formula, symmetry, system, functional, remark, result, experimental value
tetragonal Ba-La-Y-Ru compound BaLa2YRu, "P4/mmm, No. 123", -, GGA-PBEsol, -, incompressibility 41 GPa, -
Heusler ScCo2Sn, -, at a pressure of 15 GPa, r²SCAN, -, calculated E_gap 0.00 eV, -
rhombohedral Ga7 N2 P3 Sb2, "R3m, No. 160", -, PET-OMat-S (machine-learned potential), -, lowest optical phonon frequency at Γ (imaginary shown as negative) 10.18 cm-1, -
palmierite-type Ba3Nb2O8, "R-3m, No. 166", (10-10)-plane biaxial strain: -2%, HSE06+BSE, -, lowest direct exciton binding energy 1.218 eV; energy of the lowest optically active exciton 5.180 eV; real part of the complex refractive index at 589 nm with excitonic effects 1.997, -
tetragonal Mg-Zr-Al compound MgZr2Al, "I4/mmm, No. 139", -, HSE06, -, calculated E_gap 0.00 eV, -
monoclinic francium gold sulfide FrAu3S2, "C2/m, No. 12", -, r²SCAN0, -, calculated E_gap 3.45 eV, -
rhombohedral Br1 Cl2 Rb1, "R-3m, No. 166", -, GGA-PBEsol, -, "lowest optical phonon frequency at Γ (imaginary shown as negative) 53.45 cm-1; average ε_∞ 3.396; n_avg (long-wavelength limit, mean over directions) 1.843; n_e − n_o 0.591", -
TaV2Ir3Rh3Zn3, Imm2, -, AM05, doubtful: it includes the strain energy of another functional's geometry, energy relative to the composition-weighted average of TaIrRhZn and VIrRhZn in their I-4m2 forms 2.541 meV/atom, -
rhombohedral Cd1 Mg4 S2 Se3, "R3m, No. 160", -, GGA-PBEsol, -, incompressibility 52 GPa, -
Al2InGa2As5, Cm, +2.4% biaxial strain in the (010) plane, r²SCAN, without LO-TO splitting, top zone-centre optical mode 346 cm-1, -
tetragonal As1 B1 Si2, "I-42d, No. 122", -, MS2, -, harmonic mean of the directional hole effective masses 0.287 m_e, -
tetragonal lanthanum iron antimonide La3FeSb, "P4mm, No. 99", -, GGA-PBEsol, -, DOS within ~0.2 eV of E_F 0.840 states/eV per atom, -
orthorhombic cobalt platinum oxide CoPt3O6, "Cmmm, No. 65", at a pressure of 2 GPa, r²SCAN, not the ground state, net magnetization 0.30 μB per atom, -
orthorhombic iron nickel boride FeNi3B2, "Fmm2, No. 42", -, PET-OMat-S (machine-learned potential), not the ground state, E_f -0.25 eV/atom, -
tetragonal lithium copper bismuth sulfide LiCu2BiS4, "I-42m, No. 121", "ε_biax = +1.5% in the (001) plane, all other strains zero", HSE06, doubtful, calculated lowest direct bandgap 0.257 eV, -
Li2LaBiSe3S, Pm, -, rSCAN, doubtful: it includes the strain energy of another functional's geometry, energy relative to the composition-weighted average of Li2LaBiSe4 and Li2LaBiS4 in their P2/m forms -5.345 meV/atom, -
rutile GeO2, -, uniaxial strain ε = +2% along [001], r²SCAN, -, unit-cell parameter a 4.385 angstrom; c lattice constant 2.936 angstrom; mass density 6.155 g/cm^3; average nearest-neighbor distance 1.895 angstrom; shortest O–neighbor distance in the first coordination shell 1.895 angstrom; maximum distance from O to its first-shell neighbors 1.899 angstrom, "unstrained GeO2 (C4 (rutile) type, P42/mnm): a = 4.4, c = 2.87 Å; unstrained GeO2 (rutile, P42/mnm): density = 6.28 g/cm³ (298 K)"
rhombohedral Fe2 I1 Li1 O6, "R3, No. 146", keeping the LiNi2IO6 lattice, WC, -, highest spin moment of any atom 3.547 Bohr magnetons, -
tetragonal ordered Ga0.5Al0.5N, "P4/nmm, No. 129", "+1.5% shear, axes [110] and [001]", HSE06, -, calculated lowest direct bandgap 3.596 eV, -
Sr2Cu3Sn, R-3m, -, PET-OMat-S (machine-learned potential), -, incompressibility 51 GPa, -
cubic Zr-Mo-Rh compound Zr2MoRh, "Fm-3m, No. 225", -, r²SCAN, -, electron-phonon coupling strength λ 0.345; average distance an electron travels between collisions at 300 K 8.605 nm, -
tetragonal potassium barium antimonide KBaSb, "P4/nmm, No. 129", -, rVV10, doubtful: the cell is unstable against strain in DFT, elastic constant C11 19.61 GPa; elastic constant C12 1.11 GPa; elastic constant C13 11.06 GPa; elastic constant C33 26.00 GPa; elastic constant C44 0.24 GPa, -
monoclinic Lu4 S3 Se1 Te3, "C2, No. 5", -, GGA-PBEsol, doubtful, harmonic mean of the directional hole effective masses 0.515 m_e, -
orthorhombic Ag2 Cd1 S2 Te2 V1, "Fmm2, No. 42", -, PET-OMat-S (machine-learned potential), -, V/N 27.4 Å^3/atom, -